Ca3Au4Ga7 in C2/m by r²SCAN → 5d orbital population per Au atom (occupied states) 9.6, gold 5d band centre (filled states only, Fermi level at zero) -5.32 eV, 4s orbital population per Ga atom (occupied states) 1.3, gallium 4s band centre (filled states only, Fermi level at zero) -6.37 eV, 4p orbital population per Ga atom (occupied states) 2.4, gallium 4p band centre (filled states only, Fermi level at zero) -3.35 eV
NiPd4Pt in C2/m by r²SCAN → 3d orbital population per Ni atom (occupied states) 8.6, nickel 3d band centre (filled states only, Fermi level at zero) -2.55 eV, 4d orbital population per Pd atom (occupied states) 9.3, palladium 4d band centre (filled states only, Fermi level at zero) -2.77 eV, 5d orbital population per Pt atom (occupied states) 9.0, platinum 5d band centre (filled states only, Fermi level at zero) -3.22 eV
CaNiRuB2 in I-4m2 by r²SCAN → 3d orbital population per Ni atom (occupied states) 8.8, nickel 3d band centre (filled states only, Fermi level at zero) -2.53 eV, 4d orbital population per Ru atom (occupied states) 7.4, ruthenium 4d band centre (filled states only, Fermi level at zero) -3.38 eV, 2p orbital population per B atom (occupied states) 2.6, boron 2p band centre (filled states only, Fermi level at zero) -3.43 eV
Bi₄AuTe₇ in P3̄m1, #164 by r²SCAN+rVV10 → 6s orbital population per Bi atom (occupied states) 1.9, bismuth 6s band centre (filled states only, Fermi level at zero) -11.00 eV, 6p orbital population per Bi atom (occupied states) 2.7, 5d orbital population per Au atom (occupied states) 9.7, gold 5d band centre (filled states only, Fermi level at zero) -4.05 eV, 5s orbital population per Te atom (occupied states) 1.9
CsHgI₂F in P2₁/m, #11 by r²SCAN+rVV10 → 2p orbital population per F atom (occupied states) 5.7, centre of gravity of the occupied F 2p states with respect to the top of the valence band -2.53 eV
GdPd₂Si in Pnma, #62 by r²SCAN → 5d orbital population per Gd atom (occupied states) 2.1, gadolinium 5d band centre (filled states only, Fermi level at zero) -2.91 eV, 4f orbital population per Gd atom (occupied states) 7.1, gadolinium 4f band centre (filled states only, Fermi level at zero) -5.42 eV, 4d orbital population per Pd atom (occupied states) 9.2, palladium 4d band centre (filled states only, Fermi level at zero) -3.69 eV
RbKSn₂Br₆ in R3, #146 by r²SCAN+rVV10 → 4p orbital population per Rb atom (occupied states) 6.0, centre of gravity of the occupied Rb 4p states with respect to the top of the valence band -10.56 eV, 3p orbital population per K atom (occupied states) 6.0, centre of gravity of the occupied K 3p states with respect to the top of the valence band -13.41 eV, 5s orbital population per Sn atom (occupied states) 1.9, centre of gravity of the occupied Sn 5s states with respect to the top of the valence band -5.33 eV
Nb₃P in I4̄, #82 by r²SCAN → 4d orbital population per Nb atom (occupied states) 4.3, niobium 4d band centre (filled states only, Fermi level at zero) -2.30 eV, 3p orbital population per P atom (occupied states) 3.5, phosphorus 3p band centre (filled states only, Fermi level at zero) -4.93 eV
Zr₈Co₃Pd in C222, #21 by r²SCAN → 4d orbital population per Zr atom (occupied states) 3.1, zirconium 4d band centre (filled states only, Fermi level at zero) -1.62 eV, 3d orbital population per Co atom (occupied states) 7.9, cobalt 3d band centre (filled states only, Fermi level at zero) -2.03 eV, 4d orbital population per Pd atom (occupied states) 9.1, palladium 4d band centre (filled states only, Fermi level at zero) -4.33 eV
Ca3O2(AsO4) in Cmc21 by r²SCAN → 4s orbital population per As atom (occupied states) 0.5, centre of gravity of the occupied As 4s states with respect to the top of the valence band -8.55 eV, 4p orbital population per As atom (occupied states) 1.2, centre of gravity of the occupied As 4p states with respect to the top of the valence band -5.07 eV, 2p orbital population per O atom (occupied states) 5.1, centre of gravity of the occupied O 2p states with respect to the top of the valence band -2.16 eV
NiTeSe₃ in C2/m, #12 by r²SCAN → 3d orbital population per Ni atom (occupied states) 8.7, nickel 3d band centre (filled states only, Fermi level at zero) -2.19 eV, 5s orbital population per Te atom (occupied states) 2.0, tellurium 5s band centre (filled states only, Fermi level at zero) -11.83 eV, 5p orbital population per Te atom (occupied states) 3.6, tellurium 5p band centre (filled states only, Fermi level at zero) -4.14 eV
C₃₂H₄₀N₂S₂ in P1̄, #2 by r²SCAN+rVV10 → 2p orbital population per C atom (occupied states) 2.9, centre of gravity of the occupied C 2p states with respect to the top of the valence band -5.26 eV, 1s orbital population per H atom (occupied states) 0.7, centre of gravity of the occupied H 1s states with respect to the top of the valence band -5.64 eV, 2p orbital population per N atom (occupied states) 3.5, centre of gravity of the occupied N 2p states with respect to the top of the valence band -3.95 eV
LaRu₂SbN in Cmcm, #63 by r²SCAN → 5d orbital population per La atom (occupied states) 2.0, lanthanum 5d band centre (filled states only, Fermi level at zero) -2.91 eV, 4f orbital population per La atom (occupied states) 0.2, lanthanum 4f band centre (filled states only, Fermi level at zero) -2.11 eV, 4d orbital population per Ru atom (occupied states) 7.2, ruthenium 4d band centre (filled states only, Fermi level at zero) -2.76 eV
NaZrS₂ in R3̄m, #166 by r²SCAN → 4d orbital population per Zr atom (occupied states) 2.9, 3p orbital population per S atom (occupied states) 4.8, sulfur 3p band centre (filled states only, Fermi level at zero) -4.53 eV
Hf3TcRu2 in P4/mmm by r²SCAN → 5d orbital population per Hf atom (occupied states) 2.9, hafnium 5d band centre (filled states only, Fermi level at zero) -2.40 eV, 4d orbital population per Tc atom (occupied states) 6.3, technetium 4d band centre (filled states only, Fermi level at zero) -1.69 eV, 4d orbital population per Ru atom (occupied states) 7.4, ruthenium 4d band centre (filled states only, Fermi level at zero) -2.40 eV
PdPt₁₄Sn in Amm2, #38 by r²SCAN → 4d orbital population per Pd atom (occupied states) 9.3, palladium 4d band centre (filled states only, Fermi level at zero) -2.95 eV, 5d orbital population per Pt atom (occupied states) 9.0, platinum 5d band centre (filled states only, Fermi level at zero) -3.30 eV, 5s orbital population per Sn atom (occupied states) 1.3, tin 5s band centre (filled states only, Fermi level at zero) -8.74 eV
AgIn8Ga2 in Immm by r²SCAN → 4s orbital population per Ga atom (occupied states) 1.3, gallium 4s band centre (filled states only, Fermi level at zero) -5.28 eV, 4p orbital population per Ga atom (occupied states) 1.9, gallium 4p band centre (filled states only, Fermi level at zero) -3.67 eV
Au₂Zn₄Ga in C2/m, #12 by r²SCAN → 4p orbital population per Ga atom (occupied states) 3.1, gallium 4p band centre (filled states only, Fermi level at zero) -4.29 eV
Ta12O29(PO4) in C2 by r²SCAN → 5d orbital population per Ta atom (occupied states) 2.3, tantalum 5d band centre (filled states only, Fermi level at zero) -3.82 eV, 3p orbital population per P atom (occupied states) 1.0, phosphorus 3p band centre (filled states only, Fermi level at zero) -5.31 eV, 2p orbital population per O atom (occupied states) 4.9, oxygen 2p band centre (filled states only, Fermi level at zero) -2.57 eV
SnAs₂Te₄ in Cmcm, #63 by r²SCAN+rVV10 → 5s orbital population per Sn atom (occupied states) 1.8, tin 5s band centre (filled states only, Fermi level at zero) -6.27 eV, 5p orbital population per Sn atom (occupied states) 2.0, tin 5p band centre (filled states only, Fermi level at zero) -3.42 eV, 4s orbital population per As atom (occupied states) 1.9, arsenic 4s band centre (filled states only, Fermi level at zero) -10.78 eV
BiB₄O₆(OH)₃ in P1̄, #2 by r²SCAN+rVV10 → 2p orbital population per B atom (occupied states) 1.1, centre of gravity of the occupied B 2p states with respect to the top of the valence band -5.32 eV, 2p orbital population per O atom (occupied states) 4.9, centre of gravity of the occupied O 2p states with respect to the top of the valence band -3.40 eV
BaLa₂Cr₂O₇ in I4/mmm, #139 by r²SCAN+U → 3d orbital population per Cr atom (occupied states) 4.1, centre of gravity of the occupied Cr 3d states with respect to the top of the valence band -2.43 eV, 2p orbital population per O atom (occupied states) 5.0, centre of gravity of the occupied O 2p states with respect to the top of the valence band -3.04 eV
KCuPdSe₅ in P2₁/m, #11 by r²SCAN → 4p orbital population per Se atom (occupied states) 4.4, centre of gravity of the occupied Se 4p states with respect to the top of the valence band -3.28 eV
La₃NbO₇ in Cmcm, #63 by r²SCAN → 5d orbital population per La atom (occupied states) 1.1, centre of gravity of the occupied La 5d states with respect to the top of the valence band -2.10 eV, 4f orbital population per La atom (occupied states) 0.2, centre of gravity of the occupied La 4f states with respect to the top of the valence band -1.08 eV, 4d orbital population per Nb atom (occupied states) 2.5, centre of gravity of the occupied Nb 4d states with respect to the top of the valence band -3.41 eV